DFT results

GaBa2O3Br (space group P4/nmm) (constrained to the Ba2InO3Br lattice) was studied in DFT (r2SCAN), where its average nearest-neighbor distance equals 2.382 Å and its average distance from the Ga site to its 5 nearest neighbors equals 2.093 Å. LaTiC (lanthanum titanium carbide) (space group Pmmn) (constrained to the LaScC lattice) was studied in DFT (r2SCAN), where its average nearest-neighbor distance equals 2.308 Å and its average distance from the Ti site to its 4 nearest neighbors equals 2.241 Å. Within DFT (r2SCAN), post-perovskite SnCaO3 (+2% [100] uniaxial strain, lateral dimensions fixed) is found to have an average nearest-neighbor distance of 2.134 Å, a shortest Sn–neighbor distance in the first coordination shell of 2.051 Å and a maximum distance from Sn to its first-shell neighbors of 2.122 Å. Within DFT (r2SCAN), Zr2Pt2GaAs (space group I-42d) (on the lattice of Zr2Pt2GaSb) is found to have an average nearest-neighbor distance of 2.698 Å and an average distance from the As site to its 4 nearest neighbors of 2.732 Å. Within DFT (r2SCAN), TaRuNiCu intermetallic (space group Pmmm) (constrained to the TaRuPtCu lattice) is found to have an average nearest-neighbor distance of 2.634 Å and an average distance from the Ni site to its 12 nearest neighbors of 2.737 Å. Within DFT (r2SCAN), Al7PAs4Sb2 (space group R3m) (constrained to the Ga7PAs4Sb2 lattice) is found to have an average nearest-neighbor distance of 2.462 Å and an average distance from the Al site to its 4 nearest neighbors of 2.503 Å. NiAuIn intermetallic (space group Imma) (+3% [010] uniaxial strain, lateral dimensions fixed) was studied in DFT (r2SCAN), where its average nearest-neighbor distance equals 2.659 Å, its shortest Ni–neighbor distance in the first coordination shell equals 2.659 Å and its maximum distance from Ni to its first-shell neighbors equals 2.765 Å. AgHg2InS4 (silver mercury indium sulfide) (space group I-42m) (+3% [001] uniaxial strain, lateral dimensions fixed) was studied in DFT (r2SCAN), where its average nearest-neighbor distance equals 2.536 Å, its shortest In–neighbor distance in the first coordination shell equals 2.503 Å and its maximum distance from In to its first-shell neighbors equals 2.503 Å. Within DFT (PBEsol), Ti2RhNi intermetallic (space group P4/mmm) (constrained to the Sc2RhNi lattice) is found to have an average nearest-neighbor distance of 2.719 Å and an average distance from the Ti site to its 8 nearest neighbors of 2.734 Å. Within HSE06+D3, HfRuI6 (hafnium ruthenium iodide) (space group P-31m) (biaxially strained by +1.5% in the (0001) plane, cell otherwise fixed) is found to have an average nearest-neighbor distance of 2.728 Å, a shortest Ru–neighbor distance in the first coordination shell of 2.715 Å and a maximum distance from Ru to its first-shell neighbors of 2.715 Å. FrCdCl3 (space group Pm-3m) (+1.5% shear strain between [110] and [001]) was studied in DFT (r2SCAN), where its average nearest-neighbor distance equals 2.857 Å, its shortest Cd–neighbor distance in the first coordination shell equals 2.642 Å and its maximum distance from Cd to its first-shell neighbors equals 2.642 Å. ordered GaSe0.5S0.5 (space group R3m) (+1% [1-100] uniaxial strain, lateral dimensions fixed) was studied in r2SCAN+D3(BJ), where its average nearest-neighbor distance equals 2.394 Å, its shortest Ga–neighbor distance in the first coordination shell equals 2.357 Å and its maximum distance from Ga to its first-shell neighbors equals 2.440 Å.